| Formula | Symmetry | Theory | Remark | Result |
|---|---|---|---|---|
| LaCuSnSe3 | Cmcm | r2SCAN+rVV10 | - | V_zz(La) -3.84 ×10²¹ V/m²; η_Q(La) 0.41; absolute value of eQV_zz/h at the lanthanum nucleus 19.1 MHz; frequency of the uppermost La NQR line 4.03 MHz; V_zz(Cu) 0.69 ×10²¹ V/m²; η_Q(Cu) 0.66 |
| Rb4HfO4 | P-1 | r2SCAN | - | formation energy relative to the convex hull 0.0 meV per atom; cohesive energy 4.53 eV per atom; density ρ 4.73 g/cm^3; formation energy per atom including spin-orbit coupling -2.225 eV per atom |
| CrNiAs | P-62m | r2SCAN | metallic, and in good metals electrons carry most of the heat | Wiedemann–Franz estimate of the electron thermal conductivity in PBEsol at 300 K 8.1 W/(m·K); B/G 2.04; longitudinal speed of sound 5.48 km s⁻¹; v_t 2.98 km s⁻¹; average speed of sound 3.32 km s⁻¹; θ_Debye 416 K; κ_ph,min 1.1 W/(m·K) |
| Cs3GeAsSe5 | P2_1/c | r2SCAN+rVV10 | - | V_zz(Ge) -9.00 ×10²¹ V/m²; η_Q(Ge) 0.59; absolute value of eQV_zz/h at the germanium nucleus 42.7 MHz; frequency of the uppermost Ge NQR line 6.90 MHz; V_zz(As) -19.2 ×10²¹ V/m²; η_Q(As) 0.39 |
| SrCa5Te6 | C2/m | r2SCAN+rVV10 | - | E(VB) − E(VB−1) 0.00 eV |
| Mg3Ni2Al | Fd-3m | r2SCAN | - | electronic density of states at the Fermi level N(E_F) 0.43 per eV per atom |
| BaEuI2F2 | P4mm | r2SCAN+rVV10 shifted to the HSE06 gap | - | n_o(589 nm) 1.92; n_c(589 nm) 1.89 |
| Tl2Cr2US6 | C2/m | r2SCAN | - | formation energy -1.11 eV per atom |
| TbMn2O5 | Pbam | r2SCAN+U | - | second-order elastic constant C44 101 GPa; second-order elastic constant C55 85.9 GPa; second-order elastic constant C66 81.4 GPa |
| ordered Mg2In0.5Ga0.5 | C2/m | r2SCAN | - | unscreened plasma frequency 7.54 eV; square root of the mean-square Fermi velocity 12.2 ×10⁵ m/s; electrical resistivity times electron MFP 11.2 ×10⁻¹⁶ Ω m²; smallest principal plasma frequency 7.14 eV; ω_p,max 7.86 eV; ρλ product along the best axis 10.6 ×10⁻¹⁶ Ω m² |
| C7H7BN2O | P2_1/c | r2SCAN+rVV10 | - | electron effective mass m* 7.90 m₀ |
| ThCr2Si2-type CeNi2As2 | - | r2SCAN | - | electronic density of states at the Fermi level N(E_F) 0.39 per eV per atom |
| CsGeI3 | C2/m | r2SCAN+rVV10 | - | mean Cs Bader volume 42.1 Å^3; mean Ge Bader volume 18.6 Å^3; mean I Bader volume 48.7 Å^3 |
| Ti4Ni2P3 | Amm2 | r2SCAN | - | volume-normalized absorption cross section of a small nanosphere in water (400–700 nm) 14 μm²/μm³; volume-normalized absorption cross section of a small nanosphere in water (700–1350 nm) 4.4 μm²/μm³ |
| Ba2MgGa3Sn4 | P-4m2 | r2SCAN | - | mean Ba Bader volume 29.1 Å^3; mean Mg Bader volume 8.8 Å^3; mean Ga Bader volume 23.3 Å^3; mean Sn Bader volume 35.4 Å^3 |
| Hf2CuAg | P4mm | r2SCAN | metallic, and in good metals electrons carry most of the heat | electronic contribution to the thermal conductivity at 300 K (Wiedemann–Franz law) 40 W/(m·K); B/G 2.36; longitudinal speed of sound 4.10 km s⁻¹; v_t 2.13 km s⁻¹; average speed of sound 2.39 km s⁻¹; θ_Debye 271 K; κ_ph,min 0.68 W/(m·K) |
| CaAlAtO6 | P-31c | r2SCAN shifted to the HSE06 gap | - | n_o(589 nm) 2.11; n_c(589 nm) 1.92 |
| HfZn5 | P-62m | r2SCAN | - | 450 nm reflectance 52 %; 550 nm reflectance 55 %; 633 nm reflectance 53 %; 650 nm reflectance 52 % |
| YbPdF4 | I4/mcm | r2SCAN | - | V_zz(F) -5.36 ×10²¹ V/m²; η_Q(F) 0.71 |
| TiMo3Mn2B4 | Amm2 | r2SCAN | - | per-atom electron population of the occupied Ti(3d) states 2.9; normalized first moment of the occupied Ti 3d projected density of states about E_F -2.40 eV; per-atom electron population of the occupied Mo(4d) states 5.2; normalized first moment of the occupied Mo 4d projected density of states about E_F -3.30 eV; per-atom electron population of the occupied Mn(3d) states 5.7; normalized first moment of the occupied Mn 3d projected density of states about E_F -2.46 eV |
| Zr2FeNiSb2 | R3m | r2SCAN | - | average net Bader charge per Zr atom 1.48 e; average net Bader charge per Fe atom -0.82 e; average net Bader charge per Ni atom -0.87 e; average net Bader charge per Sb atom -0.64 e |
| Cs3SnTe3 | C2/c | r2SCAN+rVV10 | - | mean Cs Bader volume 41.3 Å^3; mean Sn Bader volume 27.1 Å^3; mean Te Bader volume 55.9 Å^3 |
| K6MgBr8 | Fm-3m | HSE06 | - | computed E_g (direct) 5.46 eV; computed electronic band gap E_g with SOC included 5.29 eV; computed lowest direct energy gap with spin–orbit effects 5.29 eV |
| ScWC2 | P6_3/mmc | r2SCAN | - | electronic density of states at the Fermi level N(E_F) 0.74 per eV per atom |
| CuIrF6 | P-1 | HSE06 | - | computed bandgap 2.06 eV |
| KLi2BO3 | Pnma | r2SCAN | - | electron effective mass m* 0.59 m₀ |
| Ba6In2O | P2_1/c | r2SCAN | - | shortest Ba–O bond length 2.73 Å; shortest Ba–In bond length 3.46 Å |
| ZnIn2CrO6 | P1 | r2SCAN+U | - | modulus of rigidity (G) 62.0 GPa; Young's modulus E 164 GPa; ν 0.32; density ρ 6.54 g/cm^3; modulus of hydrostatic compression 142 GPa; universal elastic anisotropy index 0.87 |
| GaPSe4 | C2/c | r2SCAN+rVV10 | - | V_zz(Ga) -1.89 ×10²¹ V/m²; η_Q(Ga) 0.88; absolute value of eQV_zz/h at the gallium nucleus 7.80 MHz; frequency of the uppermost Ga NQR line 4.37 MHz; V_zz(P) -0.115 ×10²¹ V/m²; η_Q(P) 0.04 |
| CaVF7 | P2_1/m | r2SCAN | - | electron effective mass m* 16.00 m₀ |
| Ca8Mg2Ag | C2/m | r2SCAN | - | electronic density of states at the Fermi level N(E_F) 1.12 per eV per atom |
| Co7Se8 | P3_121 | r2SCAN | - | second-order elastic constant C11 150 GPa; second-order elastic constant C12 63.9 GPa; second-order elastic constant C13 59.7 GPa; second-order elastic constant C33 136 GPa; second-order elastic constant C44 38.4 GPa; second-order elastic constant C14 -4.6 GPa |